Hg2PoTe (No. 123), ε = +3% along [110], all other strain components zero / HSE (remark: without LO-TO splitting) / top optical phonon 98 cm⁻¹
C22H18O2 (No. 2), pressurized to 0.5 GPa / CHGNet 0.3.0+D3(BJ) (machine-learned potential) (remark: doubtful: it relaxed to a cell whose proportions differ from the given one's by over 8%; without LO-TO splitting) / top optical phonon 3117 cm⁻¹
Cs4Cu2PSb (Amm2) / GGA-PBEsol (remark: without LO-TO splitting) / top optical phonon 363 cm⁻¹
C3H12GaN (No. 160) / r2SCAN+D3(BJ) (remark: without LO-TO splitting) / top optical phonon 3135 cm⁻¹
KLaO2 (No. 194) / SevenNet-l3i5 (machine-learned potential) (remark: without LO-TO splitting) / top optical phonon 406 cm⁻¹
CaPdGe (No. 14) / r²SCAN (remark: without LO-TO splitting) / top optical phonon 248 cm⁻¹
Mn3Fe2Pd (No. 156) / GGA-PBEsol (remark: not the ground state; doubtful; without LO-TO splitting) / top optical phonon 288 cm⁻¹
Co2O3 (No. 206) / SevenNet-0 (machine-learned potential) (remark: without LO-TO splitting) / top optical phonon 377 cm⁻¹
ScIrFeB2 (No. 119) / HSE (remark: without LO-TO splitting) / top optical phonon 645 cm⁻¹
trirutile-type Li2TiF6 / GGA-PBEsol (remark: without LO-TO splitting) / top optical phonon 700 cm⁻¹
SrPbTeO6 (No. 149) / MACE-MPA-0 (machine-learned potential) (remark: without LO-TO splitting) / top optical phonon 629 cm⁻¹
Ni3N2 (R-3c) / r²SCAN (remark: without LO-TO splitting) / top optical phonon 520 cm⁻¹